Calculated properties

Calculations on Sc2TiSbO6 (R3) with r²SCAN yield a volume of 12 Å³ per atom. With LDA, we obtain for CrMnSb2O8 (Cmmm) a density of states within about 0.4 eV of the Fermi level of 0.255 states/eV per atom, a spin polarisation near the Fermi level of 51.52 % and a largest spin moment on one atom of 3.330 μB. Calculations on NiGe2 (C2/m) with LDA yield a density of states within about 0.2 eV of the Fermi level of 0.337 states/eV per atom. Calculations on LiICl2 (P6_3/mmc) with PBEsol yield a hole mass (harmonic mean over directions) of 0.874 m_e and a median energy of the optical transitions of 5.661 eV. Calculations on Hf3Ta5N8 (Amm2) with r2SCAN+SOC yield a density of states within about 0.4 eV of the Fermi level of 0.317 states/eV per atom. With PBEsol, we obtain for CoGaAl2 (Cmcm) a bulk modulus of 118 GPa. With r²SCAN, we obtain for BaNdMn2O6 (P4/mmm) a net moment of 1.0 μB per atom. Calculations on Ru3Ir2Ni2 (R-3m) with r2SCAN+rVV10 (remark: doubtful: it includes the strain energy of another functional's geometry) yield an energy of formation of 0.1 eV per atom. With OFR2, we obtain for LaPt2GeSb (P4/nmm) (remark: doubtful: it includes the strain energy of another functional's geometry) an energy of formation of -1.0 eV per atom. With PBEsol, we obtain for CsNaTlBi (R3m) a calculated band gap of 0.2 eV. With r2SCAN+rVV10, we obtain for VSn3S4Te4 (P3m1) a density of states within about 0.4 eV of the Fermi level of 0.381 states/eV per atom, a spin polarisation near the Fermi level of 31.20 % and a largest spin moment on one atom of 1.641 μB. With r²SCAN, we obtain for Ru2CoNiAl4 (P4mm) a density of states within about 0.2 eV of the Fermi level of 0.522 states/eV per atom. With r²SCAN, we obtain for lithium niobate-type MgTiO3 (+0.75% uniaxial strain along [1-100]) (remark: doubtful: two programs disagree under PBEsol) a mean electron mass of 1.92 electron masses. Calculations on IrGe4 (P3121) (+1% uniaxial strain along [11-20]) with r2SCAN+SOC yield a density of states within about 0.4 eV of the Fermi level of 0.206 states/eV per atom. Calculations on Ni9AuSb2 (P4/mmm) with SevenNet-l3i5 (machine-learned potential) (remark: without LO-TO splitting) yield a top optical phonon of 226 cm⁻¹. With PBEsol, we obtain for K2CoTe2 (Ibam) (spins ferromagnetic) a net moment of 0.6 μB per atom. With LDA, we obtain for ZrPt2Si2 (I4/mmm) a lowest optical phonon at the zone centre (negative if imaginary) of -45.49 cm⁻¹. Calculations on Ba2TiGeO6 (P4/mmm) with MS1 yield a calculated smallest direct gap of 2.714 eV. Calculations on AgCo4 (I4/m) (on the lattice of RhCo4) with PBEsol+DMFT yield a largest lasting moment of a d shell in the paramagnet of 0.896 μB, a largest instantaneous moment of a d shell of 1.630 μB and a mass enhancement of the quasiparticles of 2.523. With vdW-DF, we obtain for LaZr2Ir2 (I4/mmm) (remark: doubtful: it includes the strain energy of another functional's geometry) an energy of formation of -0.8 eV per atom. With PBEsol, we obtain for BaTiSe3 (P3m1) a lattice constant a of 4.523 Å, a lattice constant c of 7.372 Å, a density of 5.367 g/cm³ and a mean distance to the nearest neighbour of 2.694 Å. With r²SCAN, we obtain for YS2 (P4_2/mnm) a reflectance at 589 nm of 3.619 %, a refractive index at 589 nm of 1.229, an extinction coefficient at 589 nm of 0.363, a refractive index at 193 nm of 2.059 and an extinction coefficient at 193 nm of 0.800. Calculations on Sn2NbVO8F2 (Cm) with HSE12s yield a calculated smallest direct gap of 5.259 eV. With PET-OMAD-S (machine-learned potential), we obtain for MgAuSb (F-43m) (+1% biaxial strain in the (001) plane) (remark: without LO-TO splitting) a top optical phonon of 202 cm⁻¹. Calculations on Co6BPb2 (P-62m) with PBEsol+SOC yield a net moment of 0.7 μB per atom. Calculations on CaMnCl6 (R-3) with PBEsol yield a bulk modulus of 25 GPa. Calculations on ordered TaSe0.75S1.25 (Cm) (Cm order with 58% unlike pairs) with HISS+SOC yield a calculated band gap of 0.0 eV. With optB86b-vdW, we obtain for Sc5Ag4Zn (P4/mmm) a density of states within about 0.2 eV of the Fermi level of 0.880 states/eV per atom. Calculations on Ba2WAgO6 (C2/m) with LDA (remark: doubtful: it includes the strain energy of another functional's geometry) yield an energy of formation of -2.7 eV per atom. With r²SCAN, we obtain for Ba4Hf3O10 (I4/mmm) (-1% uniaxial strain along [001]) a volume of 15 Å³ per atom. With BEEF-vdW, we obtain for Y4SnPTe2 (Imma) a density of states within about 0.4 eV of the Fermi level of 0.294 states/eV per atom. With PBEsol, we obtain for Ti5Ir6Cu (Immm) a lowest optical phonon at the zone centre (negative if imaginary) of 58.41 cm⁻¹.